Calculated properties

Formula	Symmetry	Functional	Remark	Energy of formation [eV per atom]
CoSnO3	R-3	PBE	not the ground state	-1.1
TaNbMo2C2	P3m1, #156	PET-OMat-S (machine-learned potential)	-	-0.4
In4SbAs2P	P-42m	PBE	-	-0.2
In2GaP2As	Imm2, #44	PBE+D3(BJ)	-	-0.3